Calculated properties

Within r2SCAN+rVV10, Ge2Se6Si [C2/c, monoclinic] is found to have a net moment of 0.0 μB/atom. Within r2SCAN, Pd9Te4 [P21/c] is found to have a width of the hyperbolic range of photon energy of 0.00 eV, a chroma C* of 6.7, a lightness L* of 78, a redness a* of 2, a yellowness b* of 7 and a least plasma energy over polarisations of 1.40 eV. Within r2SCAN, SSi2Th3(105) surface [Immm, orthorhombic] is found to have a surface energy of 1.1 J/m2. Mg2CdZn2Se5 (magnesium cadmium zinc selenide) [Imm2, orthorhombic] was studied in HSEsol, where its net moment equals 0.0 μB/atom. Within Boltzmann equation in r2SCAN, with Cs's mass set to 39, ABW-type AlCsO4Si (temperature: 300, mass of: Cs, mass: 39.0) is found to have a share of the lattice thermal conductivity that is tunnelling between modes at 300 K by the Boltzmann equation in r2SCAN, with one element's mass changed of 27.82 %, a share of the heat-carrying phonons' scattering that is by four-phonon collisions at 300 K by the Boltzmann equation in r2SCAN, with one element's mass changed of 24.0 %, a free path beyond which half of the heat is carried at 300 K by the Boltzmann equation in r2SCAN, with one element's mass changed of 2.5 nm, a lattice thermal conductivity along a at 300 K by the Boltzmann equation in r2SCAN, with one element's mass changed of 1.07 W/(m K), a lattice thermal conductivity along b at 300 K by the Boltzmann equation in r2SCAN, with one element's mass changed of 2.64 W/(m K) and a lattice thermal conductivity along c at 300 K by the Boltzmann equation in r2SCAN, with one element's mass changed of 2.74 W/(m K). Ba2ZnAs2 (barium zinc arsenide) [Ibam, orthorhombic] was studied in r2SCAN with independent particles and HSE06's gap, where absorption reaches 1 per μm (remark: by direct transitions alone, 0.22 eV above the indirect gap), where its photon energy at which absorption reaches 1 per μm equals 1.43 eV. TlIn3S5 (thallium indium sulfide) [C2/m, monoclinic] was studied in r2SCAN+rVV10, where its calculated band gap equals 2.1 eV. Within HSE06, AgCdInSe3 [Cm] is found to have a calculated band gap of 0.7 eV.